* V$_2$CdCl$_6$ (space group C2/m, no. 12): r2SCAN+rVV10 (remark: not the ground state) magnetization M 0.67 μB/atom
* Co$_3$Pt$_4$Ni$_2$(001) (space group C2/m, no. 12), slab thickness = 15.0 Å: PBEsol magnetization M 0.96 μB/atom
* Sr$_2$CoTcO$_6$(100) (space group I4/m, no. 87), slab thickness = 10.9 Å: N12 (remark: not the ground state) magnetization M 0.20 μB/atom
* NiCu$_5$(10$\bar{1}$0) (space group P$\bar{3}$m1, no. 164), slab thickness = 4.3 Å: LDA magnetization M 0.00 μB/atom
* BaTiNiAs$_2$, (100)-oriented film, ~12 Å thick, outermost Ti replaced by Hf: HISS magnetization M 0.00 μB/atom
* BaCrS$_2$(001) (space group P4/nmm, no. 129), slab thickness = 9.0 Å: r2SCAN magnetization M 1.00 μB/atom
* WIr2Co (space group Ama2): v2-sregTM magnetization M 0.23 μB/atom
* MnSe$_2$O$_5$(001) (space group C2/c, no. 15), slab thickness = 10.2 Å: LDA magnetization M 0.62 μB/atom